Computed values

compound; system; theory; remark; on-site magnetic moment of Rh in the 0 charge state, integrated over the PAW sphere [μ_B]; on-site magnetic moment of Rh in the -1 charge state, integrated over the PAW sphere [μ_B]
ZnSe (zinc monoselenide); rhodium atom occupying a zinc lattice site; DFT-r2SCAN; the spin is unsure; 1.87; 1.43